Within r2SCAN+rVV10, IrNi3Au6Al2 (P3m1) is found to have a volume of 15.6 Å³/atom.
Within DFT (r2SCAN), SrIrNiBiSb (P4/nmm) is found to have a volume of 22.0 Å³/atom.
HfTa3Nb3C7 (R3m) (at 5 GPa) was studied in DFT-PBEsol, where its volume equals 11.0 Å³/atom.
Within MACE-MPA-0 (machine-learned potential), Mg2MoInO6 (R3) (+1% biaxial strain in the (0001) plane) is found to have a volume of 11.7 Å³/atom.